First-principles data

Calculations on monoclinic Pb3S2Se (space group P21/m) with GGA-PBEsol yield an average volume per atom of 26.5 Å³/atom.

With r²SCAN+SOC, we obtain for hexagonal LaTaSi3 (space group P63/mmc) (remark: doubtful: it includes the strain energy of another functional's geometry) a formation energy per atom of -0.64 eV/atom.

Calculations on a (100) slab of orthorhombic Ca2CdBi2 (space group Cmc21) (4.7 Å slab) with HSE03+SOC yield an ionization energy of 4.24 eV.

Calculations on a neutral vacant niobium site (Va_Nb) (site 1 of 5) in monoclinic Nb5WCN5 (space group Cm) (36 atoms per supercell) with r²SCAN yield an average outward relaxation of the first-neighbor shell around the defect of 0.078 Å and a max. displacement of host atoms of 0.113 Å.

Calculations on substitutional silver on the nickel site (Ag_Ni) (site 3 of 3) in trigonal Co3Pd2Ni3 (space group P3m1) (doped with 16.7% silver) with GGA-PBEsol yield an a-axis lattice constant of 2.594 Å, a cell parameter along the c axis of 16.57 Å, an average bond length at the dopant site (12 nearest neighbors) of 2.666 Å and a change in average atomic volume of 3.462 %.

With optB88-vdW, we obtain for substitutional germanium on the aluminum site (Ge_Al) in orthorhombic Ti3Cu4Al (space group Pmm2) (1 in every 4 substituted) a DOS within ~0.4 eV of EF of 0.639 states/eV per atom.

With r²SCAN+rVV10, we obtain for Sn substituting for Hg in stannite Cu2HgSiTe4 (space group I-42m) (1 in 4) a calculated energy gap between occupied and unoccupied states of 0.000 eV.

Calculations on Hf2Mo3Si4 (space group P21/c) with WC yield a calculated VBM–CBM gap of 0.00 eV.

Calculations on a (111) slab of cubic ZrCd3 (space group Pm-3m) (7.5 Å slab) with SevenNet-0 (machine-learned potential) yield a specific surface energy of 0.83 J m⁻².

With GGA-PBEsol, we obtain for the (001) surface of B-Ta2O5 (space group C2/c) (8.0 Å film) an ionization energy of 8.36 eV.

With r²SCAN+rVV10, we obtain for a (110) slab of tetragonal BaY2Ag3 (space group P4/mmm) (7.9 Å slab) a workfunction of 2.90 eV.

Calculations on CaTiIr2Ge (space group I-4m2) with r²SCAN+D3(BJ)+SOC yield an average volume per atom of 18.2 Å³/atom.

Calculations on a neutral vacant zinc site (Va_Zn) (site 1 of 3) in orthorhombic MgZnO2 (space group Pmm2) (32 atoms per supercell) with CAM-B3LYP yield a calculated energy gap between occupied and unoccupied states of 3.498 eV, a net spin magnetisation per cell of 2 Bohr magnetons and a maximum local spin moment of 0.759 Bohr magnetons.

Calculations on a neutral Ca-on-Pd antisite (site 2 of 3) in Ca2Pd4InSb3 (space group P-4m2) (30-atom cell, from the pure elements) with HSE (remark: doubtful: it includes the strain energy of another functional's geometry) yield a formation enthalpy of 0.67 eV.

Calculations on the (010) surface of Ag2HgGeSSe3 (space group Cm) (12.4 Å film) with r²SCAN yield an electron affinity of 4.98 eV.

With r²SCAN-L, we obtain for a neutral H interstitial in Pt3In (space group C2/m) (32-atom cell, In-rich) (remark: doubtful: it includes the strain energy of another functional's geometry) a formation enthalpy of 0.43 eV.

With GGA-PBEsol, we obtain for a (100) slab of monoclinic CsCaMnCl6 (space group C2) (3.5 Å slab) a magnetic moment of 0.44 μB per atom.

Calculations on substitutional boron on the germanium site (B_Ge) in kesterite-type Ag2ZnGeSe4 (1 in every 5 substituted) with MACE-MPA-0 (machine-learned potential) yield a ΔE_sub of 1.00 eV.

With optPBE-vdW, we obtain for a (110) slab of tetragonal V5Sb4 (space group I4/m) (20.7 Å slab) a DOS within ~0.2 eV of EF of 0.742 states/eV per atom.

With GGA-PBEsol, we obtain for a (010) slab of orthorhombic Sr2Ir2CuSi3 (space group Amm2) (10.5 Å slab) a DOS within ~0.2 eV of EF of 0.581 states/eV per atom.

With GGA-PBEsol, we obtain for a (110) slab of tetragonal Ni4ZnAl3 (space group P4/mmm) (6.1 Å slab) a specific surface energy of 1.77 J m⁻².

Calculations on substitutional aluminum on the gallium site (Al_Ga) in tetragonal Ga2Te5 (space group I4/m) (1 in every 16 substituted) with WC (remark: doubtful: it includes the strain energy of another functional's geometry) yield a ΔE_sub of -0.31 eV.

Calculations on tetragonal Sc2SnO2 (space group I4/mmm) with rVV10 yield a single-crystal elastic constant C33 of 108.2 GPa, a single-crystal elastic constant C44 of 9.90 GPa and a Poisson's ratio (Voigt–Reuss–Hill average) of 0.329.

Calculations on a (100) slab of monoclinic Nb2Ti3C5 (space group C2/m) (8.9 Å slab) with HISS (remark: doubtful) yield a workfunction of 4.04 eV.